DFT results

dissociation of POBr$_2$⁻ into PBr$_2$ and O⁻ in the gas phase by ωB97M-V//ωB97X-D3(BJ) (remark: not checked against measurements) → energy change on dissociation at 0 K 7.17 eV
H-terminated Si$_{0.5}$Ge$_{0.5}$(100)-(2×1) (one H per dimer atom), Cl atom (in Cl2Si; bonded to Si; one of 2 alike) of reacted SiCl2 (inserted into a surface Ge-Si bond), coverage 0.82 per nm² by HSE06 ΔSCF on r²SCAN+rVV10 geometries (remark: not checked against measurements; one random arrangement of the alloy; other products may be lower) → Cl 2p3/2 core-level shift (CLS) from the line of Cl bound to Si in gas-phase SiCl$_2$ -2.04 eV
Mo_6 on clean β-Si$_3$N$_4$(0001), lowest form found, unreacted with the surface by rev-vdW-DF2 (remark: the same calculation in r2SCAN+rVV10 missed its lab check; an atom lies within the surface; a cluster reacted with the surface in this method; the surface is metastable, as it has a lower form; the flat form isn't level) → −E$_{form}$ per atom of the adsorbed cluster, relative to isolated adatoms (positive = stable) -0.03 eV, dissociation energy for loss of one atom as an isolated adatom -0.04 eV, formation energy per atom with respect to bulk metal 1.10 eV, energy released per atom on forming the adsorbed cluster from free gas-phase atoms (positive if exothermic) 5.66 eV, energy required to break up into separate 4- and 2-atom clusters on the surface -1.67 eV, energy required to break up into separate 3- and 3-atom clusters on the surface -1.49 eV
extra Cu atom in amorphous fluorosilicate glass (SiOF) with 7% F, charge 0, mean over cells by DFT (r2SCAN) (remark: the glass is a bond-switching model) → atoms-in-molecules charge of Cu in the pre-migration state 0.11 e, net magnetic moment (spin) before the hop 1 Bohr magnetons, NN distance of Cu (initial state, IS, of the migration path) 2.19 angstrom, glass strain energy at the initial minimum of the migration path 0.08 eV